Calculated properties

1. ordered Ge₀.₇₅Sn₀.₂₅ (Fm3̄m, no. 225): r2SCAN theoretical density 6.759 g cm⁻³, mean nearest-neighbour distance 2.995 Å, a 6.916 Å, mean distance d_avg of the 8 nearest atoms from the Ge site 2.995 Å
2. Sc₂V₂SiGe (I4mm, no. 107): r2SCAN theoretical density 4.809 g cm⁻³, mean nearest-neighbour distance 2.635 Å, a 3.740 Å, lattice constant c 14.45 Å, average Sc-site bond length (first coordination sphere) 2.991 Å
3. Sc₂CoPb (P4/mmm, no. 123): PBEsol theoretical density 7.658 g cm⁻³, mean nearest-neighbour distance 2.805 Å, a 3.153 Å, lattice constant c 7.764 Å, mean distance d_avg of the 14 nearest atoms from the Pb site 3.319 Å
4. MnNb₄ (C2/m, no. 12): r2SCAN theoretical density 8.582 g cm⁻³, mean nearest-neighbour distance 2.663 Å, a 12.97 Å, cell length b 4.415 Å, lattice constant c 2.915 Å, cell angle beta (conventional cell) 98.65 degrees
5. Mg₃Pb₃Se₂Te₄ (P3m1, no. 156): PBEsol theoretical density 5.297 g cm⁻³, mean nearest-neighbour distance 2.822 Å, a 4.434 Å, lattice constant c 25.09 Å, mean distance d_avg of the 4 nearest atoms from the Pb site 3.096 Å
6. Tl₂TeCl₄Br₂ (I4/mmm, no. 139): HSE06 theoretical density 4.839 g cm⁻³, mean nearest-neighbour distance 2.818 Å, a 7.330 Å, lattice constant c 10.70 Å, mean distance d_avg of the 12 nearest atoms from the Tl site 3.706 Å
7. ordered Hg₀.₅Mg₀.₅Te (P3m1, no. 156): PBEsol theoretical density 5.858 g cm⁻³, mean nearest-neighbour distance 2.800 Å, a 4.590 Å, lattice constant c 7.460 Å, mean distance d_avg of the 4 nearest atoms from the Mg site 2.792 Å
8. MgInSnP (P4mm, no. 99): PBEsol theoretical density 4.844 g cm⁻³, mean nearest-neighbour distance 2.649 Å, a 3.669 Å, lattice constant c 7.354 Å, mean distance d_avg of the 12 nearest atoms from the P site 3.284 Å
9. Ag2HgZrS2Te2 (C2): r2SCAN theoretical density 5.930 g cm⁻³, mean nearest-neighbour distance 2.569 Å, a 13.67 Å, cell length b 6.175 Å, lattice constant c 6.066 Å, cell angle beta (conventional cell) 115.3 degrees
10. MoMnOsZn (F-43m): PBEsol theoretical density 12.62 g cm⁻³, mean nearest-neighbour distance 2.590 Å, a 5.981 Å, mean distance d_avg of the 8 nearest atoms from the Os site 2.590 Å
11. Fe2PtAgNi4 (P4/mmm): PBEsol theoretical density 11.16 g cm⁻³, mean nearest-neighbour distance 2.557 Å, a 3.680 Å, lattice constant c 7.135 Å, mean distance d_avg of the 12 nearest atoms from the Ag site 2.583 Å
12. AgSn₂Sb₃ (Cm, no. 8): PBEsol theoretical density 5.885 g cm⁻³, mean nearest-neighbour distance 2.739 Å, a 7.932 Å, cell length b 13.74 Å, lattice constant c 7.823 Å, cell angle beta (conventional cell) 109.8 degrees